Compound; Symmetry; Case; Theory; Remark; Result
wurtzite aluminium nitride; #186; substitutional antimony impurity at the nitrogen site, charge +2, spin 1, about Cs symmetry, nucleus: Al with 3 N at 1.85 to 1.86 Å and 1 Sb at 2.44 Å, 2.44 Å from the atom with the most spin; DD-PBE0 on HSE06 geometries; the isotropic part lacks core polarization; "isotropic component of the aluminum-27 hyperfine interaction -6.87 MHz; b(²⁷Al) = (A∥ − A_iso)/2 1.68 MHz"
glassy SiO2 of low density; -; reaction Si-O + H2 → Si-H + H-O of one molecule with one Si-O bond, at one 1.63 Å bond picked for a low transition state, with the attacked Si bonded to 4 O, and the leaving O to 2 Si at an angle of 125° to the bond, in the product; r²SCAN+rVV10; the glass is a bond-switching model; "QTAIM charge of the attacked Si center 3.12 e; Bader charge of the leaving oxygen -1.45 e; AIM charge on the attacking hydrogen atom from the reactant molecule -0.65 e; Bader charge on the transferred H atom 0.65 e"
monoclinic hafnium(IV) oxide; -; substitutional tantalum impurity at the hafnium site complexed with a substitutional nitrogen impurity at the oxygen site, on the O site with 4 Hf neighbours at a mean 2.20 Å, net spin 0 μB at charge 0 and 1 μB at charge -1; DFT-r2SCAN; -; "ΔQ (0/-1) 1.42 amu^½ Å; largest shift in atomic position between the relaxed 0 and -1 charge states 0.12 Å"
amorphous In-Ga-Zn oxide (In:Ga:Zn = 2:1:3); -; "Zn atom (bonded to 4 O; 3.68 Å from the defect) at an O vacancy (charge 0; the missing O was bonded to 2 In, 1 Ga and 1 Zn; nearest metals In at 1.7 Å, Zn at 1.9 Å, Ga at 2.1 Å, In at 2.7 Å and Zn at 3.7 Å)"; DFT-r2SCAN; "such values missed their lab check; a learned potential made the glass"; "C_Q(⁶⁷Zn) 24.1 MHz; quadrupolar asymmetry 0.13"
tetragonal SrTiO3; I4/mcm; Au on Ti's site, net spin 0 μB at charge +1 and 1 μB at charge 0; DFT-r2SCAN; "one charge is never the lowest (negative U); the carrier changes its orbital on the way; depends on the cell's size; may include a distortion of the host itself; from an extrapolated curve; such barriers missed their lab check, and real ones can be far lower"; classical electron trapping barrier from configuration-coordinate potential energy curves, defect charge +1 before capture 0.03 eV
polar orthorhombic (Pca21) ZrO2 with Sc on 12.5% of the cation sites and compensating vacancies on 3.12% of the O sites; -; (001) film at -2% biaxial strain, one quasi-random Zr28Sc4O62 cell; r²SCAN+rVV10; "not checked against measurements; the polar phase is strongly distorted"; "cell parameter a 5.127 Å; lattice constant b 4.963 Å; c-axis lattice parameter 5.162 Å"
hydroxylated anatase TiO2(001), OH_t density = 4.7 nm⁻² (t = terminal); -; "reaction O-H* + O-Ti(C5Me5)(OMe)2* → (O)2Ti(C5Me5)(OMe)* + MeOH (later ligand exchange; following O-H* + Ti(C5Me5)(OMe)3 → O-Ti(C5Me5)(OMe)2* + MeOH; the grafted Ti is bonded to one O of the surface), 1.28 nm² cell"; ωB97M-V//r²SCAN+rVV10; not checked against measurements; "E_rxn to fully separated products 0.60 eV; ΔE_rxn (separated products, best site found) 0.36 eV; ΔE_rxn (adsorbed products, before desorption) 0.15 eV; energy required to desorb the gaseous product 0.45 eV"
amorphous 1:4:1 indium-gallium-zinc oxide; -; "O atom (bonded to 1 Ga and 3 Zn; to 1 Ga and 2 Zn without the defect; 3.11 Å from the defect) at an O vacancy (charge +2; the missing O was bonded to 1 In, 1 Ga and 1 Zn; nearest metals Ga at 2.0 Å, Zn at 2.3 Å, In at 2.8 Å, Ga at 3.1 Å and Zn at 3.1 Å)"; HSE06 on r²SCAN geometries; "such values missed their lab check; a learned potential made the glass; includes a lasting rearrangement of the glass"; C_Q(¹⁷O) -2.61 MHz
tetragonal iridium(IV) oxide; #136; solute Sn atoms, rich limits set by the pure elements or spontaneous vacancies, ignoring other compounds; DFT-r2SCAN; "this method missed its lab check; this route is in doubt"; "activation energy for Ir-vacancy-mediated diffusion at equilibrium under Ir-rich conditions, referenced to the most stable site 8.80 eV; equilibrium Ea for Ir-vacancy-assisted diffusion from the ground-state site, O-rich 5.95 eV"
isolated Al adatom on Ir(111) under 1.5% biaxial compressive strain; -; -; DFT-PBEsol; not checked against measurements; Ea for hopping along the fast-diffusion direction 0.206 eV
neutral aqueous hydrolysis of Si(GeH3)(OH)2–GeH3 (a cluster mimicking SiGe) at the Si–Ge bond; -; 6 further explicit waters, in pure water, associative path; LC-ωPBE-D3(BJ)/SMD//B3LYP-D4; this method missed its lab check; "Gibbs free energy of association of the separated reactants into the reactant complex at 25 °C 11.6 kJ mol⁻¹; free energy of the Si–O bond-forming transition state TS1 relative to the isolated reactants at 25 °C 63.4 kJ mol⁻¹; G_rel of the 1st intermediate (adduct, T = 25 °C, referenced to separated reactants) 56.5 kJ mol⁻¹; ΔG_TS2 (Si-Ge breaking + H transfer, T = 25 °C, relative to the free reactants) 84.2 kJ mol⁻¹; Gibbs free energy of the second intermediate (bond cleaved, new group on the central atom) relative to the separated reactants at 25 °C 60.2 kJ mol⁻¹; free energy of the product complex with respect to the isolated reactants at 25 °C -79.2 kJ mol⁻¹"
triclinic Ge4SeS3; #2; substitutional potassium impurity at the germanium site, an ordered alloy, on the 2i site with 3 S neighbours at a mean 2.44 Å; HSE06 + a hydrogenic model with r²SCAN's band mass; not checked against measurements; "acceptor ionization energy (0/1-) 0.04 eV; (0/1-) level's depth below the conduction band minimum 1.59 eV"
substitutional Sn on the Ru site in amorphous Ru72B28; -; mean over sites; PBEsol on r²SCAN geometries; "not checked against measurements; a learned potential made the glass; only 1 site gave a value; sites were chosen for an easy hop of the host's atom"; vacancy exchange barrier with a neighboring Ru vacancy 0.46 eV
reaction MoCp2Cl2* → Mo(cyclo[CCHCHCHCH])CpCl2* + H* on Mo(110) precovered with 11.4 H per nm²; -; 1.75 nm² cell; optB88-vdW//rev-vdW-DF2; "the same calculation in rev-vdW-DF2 missed its lab check on clean surfaces' barriers; an adsorbed state may be short-lived"; activation energy (Ea) relative to the adsorbed reactant state 1.10 eV
the reaction Al(CH3)3Cl* → Al(CH3)3* + Cl* on W(110); -; -; rev-vdW-DF2; "this method missed its lab check; a bond is so stretched that an adsorbate may be little more than its pieces; only an estimate, as no saddle converged; further bonds break past the saddle"; activation energy (Ea) relative to the adsorbed reactant state 0.24 eV
diamond (carbon); -; substitutional oxygen impurity complexed with a substitutional aluminum impurity, charge -2, spin 1/2, about C1 symmetry, nucleus: O with 1 C at 1.29 Å and 1 Al at 1.64 Å, part of the defect, 1.88 Å from the atom with the most spin; DFT-HSE06; -; "smallest-magnitude principal value of the ¹⁷O hyperfine tensor -204 MHz; intermediate-magnitude principal value of the ¹⁷O hyperfine tensor -205 MHz; ¹⁷O A-tensor eigenvalue of largest magnitude -250 MHz; core spin-polarisation contribution to A_iso(¹⁷O) 8.77 MHz"